At the r2SCAN+SOC level, FrCdP [P4/nmm] shows a calculated smallest valence-to-conduction band gap at the same k-point of 0.612 eV. At the MS1 level, a two-dimensional structure of PtSSe [R3̄m] (N = 4 layers) shows a calculated smallest valence-to-conduction band gap at the same k-point of 1.307 eV. According to DFT (r2SCAN), Sc₆IrCo₅ [C2/m] has a mean density of states in a window of roughly ±0.4 eV centred on E_F of 0.478 states/eV per atom and a spin polarization ratio near the Fermi energy of -11.95 %. At the hybrid DFT (HSE06) level, HfZr4C4 [I4/m] shows a mean density of states in a window of roughly ±0.2 eV centred on E_F of 0.216 states/eV per atom. At the hybrid DFT (HSE06) level, the (101̄1) surface plane of AlB2-type ZrB₂ [P6/mmm] (slab thickness = 12.9 Å) shows a mean density of states in a window of roughly ±0.2 eV centred on E_F of 0.159 states/eV per atom. According to SCAN+rVV10, Ga substituting for Si in CuInSiO₄ [Imma] (1 in every 6 substituted) has a net magnetic moment of the simulation cell (spin only) of 1 Bohr magnetons and a maximum local spin moment of 0.320 Bohr magnetons. At the hybrid DFT (HSE06) level, the (010) surface of IrCo5Al6 [Cmmm] (12.1 Å film) shows a mean density of states in a window of roughly ±0.2 eV centred on E_F of 0.273 states/eV per atom. According to hybrid DFT (HSE06), a neutral vacant Bi site in BiAs₃ [R3̄m] (supercell of 32 atoms) has a mean density of states in a window of roughly ±0.4 eV centred on E_F of 0.236 states/eV per atom. According to DFT (r2SCAN), Zr substituting for Zn in LN-type ZnTiO₃ (1 in every 8 substituted) (remark: doubtful: two programs disagree under PBEsol) has a net magnetic moment of the simulation cell (spin only) of 2 Bohr magnetons and a maximum local spin moment of 0.308 Bohr magnetons. At the hybrid DFT (HSE06) level, Mg₆CuZn [I4/mmm] (remark: doubtful: it includes the strain energy of another functional's geometry) shows an enthalpy of formation of -0.02 eV per atom. At the HSEsol level, the (100) surface of MgHg2Zn2Te5 [I-4m2] (8.9 Å film) shows a CBM depth below vacuum of 3.85 eV. At the MGGAC level, Rh substituting for Fe in FeAl₂ [Fddd] (1 in every 16 substituted) (remark: doubtful: the moment doesn't fit the electron count, so bands are partly filled on this k-mesh) shows a calculated HOMO-LUMO gap of 0.000 eV.